DFT results

| crystal | symmetry | case | functional | remark | result |
|---|---|---|---|---|---|
| AgMgAlF6 | P-31c | electrons | HSE06 with spin–orbit coupling | - | Seebeck coefficient at 900 K and a carrier concentration of 1e+18 cm⁻³ -570 μV K⁻¹; Seebeck coefficient at 900 K and a carrier concentration of 1e+19 cm⁻³ -373 μV K⁻¹; Seebeck coefficient at 900 K and a carrier concentration of 1e+20 cm⁻³ -188 μV K⁻¹ |
| Ag2GeS3 | Cmc21 | electrons | HSE06 with spin–orbit coupling | - | Seebeck coefficient at 900 K and a carrier concentration of 1e+18 cm⁻³ -444 μV K⁻¹; Seebeck coefficient at 900 K and a carrier concentration of 1e+19 cm⁻³ -252 μV K⁻¹; Seebeck coefficient at 900 K and a carrier concentration of 1e+20 cm⁻³ -97 μV K⁻¹ |
| BiCd2O2(AsO4) | Cmc21 | holes | r2SCAN with spin–orbit coupling | The holes are so heavy that they may hop rather than move in bands, which the calculation assumes | Seebeck coefficient at 900 K and a carrier concentration of 1e+18 cm⁻³ 847 μV K⁻¹; Seebeck coefficient at 900 K and a carrier concentration of 1e+19 cm⁻³ 649 μV K⁻¹; Seebeck coefficient at 900 K and a carrier concentration of 1e+20 cm⁻³ 450 μV K⁻¹; Seebeck coefficient at 900 K and a carrier concentration of 1e+21 cm⁻³ 248 μV K⁻¹ |
| SrTi2O5 | C2 | electrons | HSE06 with spin–orbit coupling | - | Seebeck coefficient at 900 K and a carrier concentration of 1e+18 cm⁻³ -650 μV K⁻¹; Seebeck coefficient at 900 K and a carrier concentration of 1e+19 cm⁻³ -452 μV K⁻¹; Seebeck coefficient at 900 K and a carrier concentration of 1e+20 cm⁻³ -258 μV K⁻¹; Seebeck coefficient at 900 K and a carrier concentration of 1e+21 cm⁻³ -96 μV K⁻¹ |
| cubic double perovskite Sr2AlSbO6 | - | holes | HSE06 with spin–orbit coupling | - | Seebeck coefficient at 900 K and a carrier concentration of 1e+18 cm⁻³ 827 μV K⁻¹; Seebeck coefficient at 900 K and a carrier concentration of 1e+19 cm⁻³ 628 μV K⁻¹; Seebeck coefficient at 900 K and a carrier concentration of 1e+20 cm⁻³ 430 μV K⁻¹; Seebeck coefficient at 900 K and a carrier concentration of 1e+21 cm⁻³ 234 μV K⁻¹ |
| iron trialuminide | P42/mnm | electrons | r2SCAN with spin–orbit coupling | The undoped crystal's own electrons and holes change the coefficient by 10 μV/K or more up to 10¹⁸ per cm³ at 300 K, up to 10²⁰ at 600 K and up to 10²⁰ at 900 K, and the second set's often at heavier doping and lower temperature too. Those values, of which some even have their sign reversed, hang on the gap, and on giving electrons and holes the same relaxation time. HSE06 gives these bands a gap of 0.65 eV | Seebeck coefficient at 900 K and a carrier concentration of 1e+18 cm⁻³ 85 μV K⁻¹; Seebeck coefficient at 900 K and a carrier concentration of 1e+19 cm⁻³ 65 μV K⁻¹; Seebeck coefficient at 900 K and a carrier concentration of 1e+20 cm⁻³ -126 μV K⁻¹; Seebeck coefficient at 900 K and a carrier concentration of 1e+21 cm⁻³ -188 μV K⁻¹ |
| LaAg5F8 | I-4m2 | electrons | r2SCAN with spin–orbit coupling | - | Seebeck coefficient at 900 K and a carrier concentration of 1e+18 cm⁻³ -558 μV K⁻¹; Seebeck coefficient at 900 K and a carrier concentration of 1e+19 cm⁻³ -365 μV K⁻¹; Seebeck coefficient at 900 K and a carrier concentration of 1e+20 cm⁻³ -178 μV K⁻¹ |
| double perovskite Ca2MgTeO6 | - | electrons | r2SCAN with spin–orbit coupling | - | Seebeck coefficient at 900 K and a carrier concentration of 1e+18 cm⁻³ -570 μV K⁻¹; Seebeck coefficient at 900 K and a carrier concentration of 1e+19 cm⁻³ -373 μV K⁻¹; Seebeck coefficient at 900 K and a carrier concentration of 1e+20 cm⁻³ -187 μV K⁻¹; Seebeck coefficient at 900 K and a carrier concentration of 1e+21 cm⁻³ -57 μV K⁻¹ |